Simulation summary

[B3LYP-D3(BJ)] (dimethylamino)dimethylsilane at 150 °C: reaction energy on oxide = -0.77 eV
[our DFT code (PBE-D3)] MeSi(NMe2)3 at 400 °C: reaction energy on oxide = -0.74 eV, log10 of the selectivity for oxide = 5.88, log10 of the slower surface's coated share = -5.40
[B3LYP-D3(BJ)] GeHF2(NEt2), 450 °C: reaction energy on oxide = -0.35 eV
[PySCF (B3LYP, small basis)] BCl3 reacting at 200°C: reaction energy on oxide = -0.56 eV, log10 of the selectivity for oxide = -2.90, log10 of the exposure that coats the hole, in Pa·s = 3.21
[our DFT code (PBE-D3)] SiHMe(N1CCC1)2, 150 °C: reaction energy on oxide = -0.64 eV, log10 of the selectivity for oxide = 7.19, log10 of the exposure that coats the hole, in Pa·s = 2.34, log10 of the slower surface's coated share = -6.66